{"compound": "hexagonal Ti₂Hf₃Sc", "space_group": "P6̄2m, No. 189", "method": "DFT-r2SCAN", "log moment slope with log volume": 5.41, "hydrostatic bulk modulus [GPa]": 91.3}